{"compound": "CuNi₂Ag₃Al₂", "space_group": "Pmm2", "method": "EAM (force field)", "volume [Å³/atom]": 15.2}
{"compound": "LaPdP", "space_group": "P63/mmc", "system": "(11-20) surface, 4.2 Å film", "method": "HISS", "remark": "doubtful: it includes the strain energy of another functional's geometry", "surface energy [J/m2]": 1.22}
{"compound": "Ir₃Ge", "space_group": "I4/mcm", "system": "neutral vacant Ir site (13-fold site), periodic cell with 32 atoms", "method": "r²SCAN+D3(BJ)-ATM", "density of states within about 0.4 eV of the Fermi level [states/eV per atom]": 0.644}
{"compound": "Sc₂Hf₂N₃(001) surface", "space_group": "C2/m", "system": "10.8 Å thick film", "method": "DFT (PBEsol)", "density of states within about 0.2 eV of the Fermi level [states/eV per atom]": 0.392}
{"compound": "Ir₂Ni(001) surface", "space_group": "Pnma", "system": "11.8 Å thick film", "method": "DFT (PBEsol)", "surface energy [J/m2]": 2.79}
{"compound": "hP12-tungsten diboride", "system": "vanadium on the W site, 1-in-16 replacement", "method": "r2SCAN meta-GGA", "density of states within about 0.4 eV of the Fermi level [states/eV per atom]": 0.256}
{"compound": "SrCa₆", "space_group": "R-3", "method": "DFT (PBEsol)", "lattice constant a [Å]": 16.36, "lattice constant c [Å]": 3.785, "density [g/cm³]": 1.864, "mean distance to the nearest neighbour [Å]": 3.741, "mean distance from Sr to its 8 nearest neighbours [Å]": 3.834}
{"compound": "copper selenophosphate (Cu₃PSe₄)", "space_group": "Pmn2₁", "system": "Ti on the P site, 1-in-4 replacement", "method": "r2SCAN meta-GGA", "lattice constant a [Å]": 7.687, "lattice constant b [Å]": 6.683, "lattice constant c [Å]": 6.431, "mean distance from the doped site to its 4 nearest neighbours [Å]": 2.405, "change in volume per atom [%]": 1.220}
{"compound": "ordered Cd₀.₂Zn₀.₈Te(100) surface", "space_group": "I-4", "system": "9.7 Å thick film", "method": "r²SCAN+D3(BJ)+SOC", "remark": "doubtful: it includes the strain energy of another functional's geometry", "surface energy [J/m2]": 0.70}
{"compound": "Sn2Si5", "space_group": "P1", "system": "P substituting for Si (site 7 of 10), 1 in 20", "method": "HSEsol+SOC", "density of states within about 0.4 eV of the Fermi level [states/eV per atom]": 0.161}
{"compound": "Au₂Al", "system": "thin (110)-oriented layer, thickness ≈ 8 Å, Ga substituted for the outermost Al", "method": "HSEsol", "calculated band gap [eV]": 0.00}
{"compound": "Zr₅Ru₄Cu", "space_group": "P4/mmm", "method": "DFT (PBEsol)", "calculated band gap [eV]": 0.00}